Task: estimate the DFT-r2SCAN result for monoclinic In2Ag2TeS3(001) (C2).
Answer: surface energy 0.35 J/m²

Task: estimate the DFT-r2SCAN result for hexagonal ZnAgBa(10-11) (P-6m2).
Answer: surface energy 0.52 J/m²